MACE-MPA-0 (machine-learned potential) predicts that a neutral titanium-site vacancy (site 2 of 2) in HfTi$_{2}$O$_{6}$ (Cm, monoclinic) (36 atoms per supercell, pure elements as reference) has a defect formation enthalpy ΔH$_{f}$ of 12.13 eV.

DFT-HSE06 predicts that gallium-site indium (next to 3 As and 1 P) in ordered GaP$_{0.125}$As$_{0.875}$ (I$\bar{4}$2m, tetragonal) (substitution level 1/16) has a substitution energy E$_{sub}$ of 0.39 eV.

DFT-PBEsol predicts that a neutral aluminum-site vacancy in SrAlNbO$_{5}$ (C2/c, monoclinic) (32 atoms per supercell, pure elements as reference) (remark: doubtful) has a defect formation enthalpy ΔH$_{f}$ of 12.03 eV.

DFT (LDA) gives CASN (P2$_{1}$, monoclinic) a reciprocal of the direction-averaged inverse hole effective mass of 1.618 m_e.

r²SCAN+rVV10 gives a (11$\bar{2}$0) slab of Co$_{2}$AgAl (P3m1, trigonal) (t$_{film}$ = 4.0 Å) a density of states N(E) averaged over approximately E$_{F}$ ± 0.2 eV of 0.669 states/eV per atom, a spin polarization around the Fermi energy of -32.87 % and a largest single-site spin moment (m$_{max}$) of 2.142 Bohr magnetons.

DFT-r2SCAN gives Fe substituting for Ni in Pt3Ni2CuAl6 (P2/m) (1 in 4) (remark: doubtful) a total spin magnetic moment of the cell of 1.672 Bohr magnetons.

DFT-r2SCAN gives Hf substituting for Nb (next to 1 C and 4 N) in AlNbCN (P3m1) (1 in 12) a unit-cell parameter a of 3.479 angstrom, a c lattice constant of 13.99 angstrom, an average distance from the dopant site to its 5 nearest neighbors of 2.131 angstrom and an atomic volume change ΔΩ/Ω$_{0}$ of 0.552 %.

HISS+SOC gives the (100) surface of HfPd2Cu (I4/mmm) (9.8 Å film) a work function φ of 4.10 eV.

DFT-PBEsol gives a neutral Sn vacancy in SnGe7 (P-4m2) (32-atom cell, Ge-rich) a defect formation enthalpy ΔH$_{f}$ of 2.16 eV.

vdW-DF-cx predicts that ordered FeIr$_{2}$Ga$_{0.5}$Al$_{0.5}$ (P4/mmm, tetragonal) has a density of states N(E) averaged over approximately E$_{F}$ ± 0.4 eV of 0.786 states/eV per atom, a spin polarization around the Fermi energy of -65.57 % and a largest single-site spin moment (m$_{max}$) of 3.072 Bohr magnetons.

AM05 gives Nb substituting for Ta (site 2 of 3) in Ta5Rh (P4/mmm) (1 in 20) a density of states N(E) averaged over approximately E$_{F}$ ± 0.4 eV of 0.841 states/eV per atom.

DFT-r2SCAN predicts that a (10$\bar{1}$0) slab of RhPdAs (P$\bar{6}$2m, hexagonal) (t$_{film}$ = 16.7 Å) has a calculated bandgap of 0.00 eV.